We ran PBEsol on hafnium germanate (space group Pc, monoclinic) (remark: doubtful) and found that its directionally averaged hole effective mass (harmonic mean) is 3.175 mₑ. We ran HSE06 on CuRu$_5$W$_2$ (space group Amm2, orthorhombic) and found that its DOS within ~0.2 eV of E$_F$ is 0.524 states/eV per atom, its G$_{Hill}$ is 157.9 GPa, its modulus of elasticity (Hill average) is 408.2 GPa, its Poisson's ratio (Hill) is 0.292, its polycrystalline longitudinal sound velocity is 6.142 km/s and its isotropic aggregate V$_S$ is 3.329 km/s. We ran PBEsol on C$_3$P$_2$V$_5$ (space group R$\bar{3}$m, rhombohedral) (keeping the Ti$_5$C$_3$P$_2$ lattice) and found that its calculated bandgap energy is 0.00 eV. We ran r²SCAN on hexagonal tungsten trioxide (space group P6/mmm, hexagonal) ((11$\bar{2}$0) in-plane biaxial strain of +2%) and found that its energy relative to the unstrained structure is 17.94 meV per atom and its average in-plane stress (σ$_{xx}$ + σ$_{yy}$)/2 (tensile > 0) is 9.550 GPa. When Ir$_2$NiSi$_2$ (space group P$\bar{3}$m1, trigonal) (keeping the RuIr$_2$Si$_2$ lattice) is calculated with PET-OMat-S (machine-learned potential), the single-crystal elastic constant C44 is 50.93 GPa, the Poisson's ratio (Hill) is 0.348, the polycrystalline longitudinal sound velocity is 4.654 km/s, the isotropic aggregate V$_S$ is 2.248 km/s and the Debye temperature from elastic constants is 309.9 K. We ran r²SCAN on TaNbSi3C5 (space group P3m1) (+2% uniaxial strain along [1-100]) and found that its average transverse strain is -0.406 %. We ran GAM on Ge$_5$SSe$_3$Te (space group R3m, rhombohedral) (remark: doubtful: it includes the strain energy of another functional's geometry) and found that its heat of formation is 0.02 eV atom⁻¹. When Cd$_4$MgS$_3$Te$_2$ (space group Cm, monoclinic) is calculated with PBEsol, the heat of formation is -0.61 eV atom⁻¹.